Ca3FeN3 (P63/m) by r2SCAN → mean phonon frequency (Ca) 202 cm-1, mean phonon frequency (Fe) 294 cm-1, mean phonon frequency (N) 404 cm-1
Rb2Mn(SO4)2·6H2O (P21/c, No. 14) by r2SCAN+U → mean phonon frequency (Rb) 71 cm-1, mean phonon frequency (Mn) 177 cm-1, mean phonon frequency (H) 1702 cm-1, mean phonon frequency (S) 671 cm-1, mean phonon frequency (O) 444 cm-1
plumbic oxide (C2/m, No. 12) by r2SCAN → mean phonon frequency 299 cm-1, Debye temperature of the mean phonon frequency 574 K, widest phonon gap 25 cm-1, zero point energy 55.6 meV/atom, isochoric specific heat at 298 K 0.255 J/(g K)
thallium gallium ditelluride (I4/mcm, No. 140) by r2SCAN+rVV10 → mean phonon frequency (Tl) 38 cm-1, mean phonon frequency (Ga) 156 cm-1, mean phonon frequency (Te) 96 cm-1
Ba3Cu2O4F2 (I4/mmm, No. 139) by r2SCAN → mean phonon frequency 223 cm-1, Debye temperature of the mean phonon frequency 427 K, widest phonon gap 0 cm-1, zero point energy 41.4 meV/atom, isochoric specific heat at 298 K 0.382 J/(g K)
inverse spinel copper cobaltite (Imma, No. 74) by r2SCAN+U → mean phonon frequency 398 cm-1, Debye temperature of the mean phonon frequency 764 K, widest phonon gap 0 cm-1, zero point energy 74.1 meV/atom, isochoric specific heat at 298 K 0.518 J/(g K)
C15 CaPd2 (Fd-3m) by r2SCAN → mean phonon frequency (Ca) 157 cm-1, mean phonon frequency (Pd) 129 cm-1
Ca3Al3N5 (P-1) by r2SCAN → mean phonon frequency (Ca) 210 cm-1, mean phonon frequency (Al) 440 cm-1, mean phonon frequency (N) 508 cm-1